First-principles data

When AlSiS in No. 166 is calculated with TASK, the calculated energy difference ΔEg between the smallest direct and fundamental band gaps in TASK is 1.37 eV. We ran TASK on BN (boron nitride) in No. 187 and found that its calculated energy difference ΔEg between the smallest direct and fundamental band gaps in TASK is 0.21 eV.